When Zr5Ni2Au (space group P-4m2) is calculated with DFT-PBEsol, the formation energy is -0.22 eV per atom.
When magnesium orthogermanate (space group C2/m) (at the lattice parameters of Mg2SnO4) is calculated with CAM-B3LYP, the extinction coefficient at 589 nm is 0.000.
We ran LAK on Ti3Pt2NiSi3 (space group P3m1) (+2% strain along the [11-20] axis, no transverse cell relaxation) and found that its hole mass (harmonic mean over directions) is 0.875 m_e.
When La2W2C3 (space group C2/m) is calculated with DFT-PBEsol, the formation energy is -0.21 eV per atom.
We ran GW (G₀W₀@r²SCAN) on Pb3Si3N8 (space group P-6) ((0001) plane strained biaxially by +1.6%, remaining dimensions unchanged) and found that its theoretical band gap is 0.87 eV.
When LaInS2 (space group R-3m) (at 1.5 GPa) is calculated with rev-vdW-DF2, the theoretical band gap is 1.47 eV.
When ScVIr6 (space group P4/mmm) is calculated with DFT (LDA), the density of states within about 0.2 eV of the Fermi level is 0.782 states/eV per atom.
When L12 Cu3Ag (space group Pm-3m) is calculated with DFT-HSE06, the density of states within about 0.2 eV of the Fermi level is 0.280 states/eV per atom and the mean Fermi velocity is 11.28 10⁵ m/s.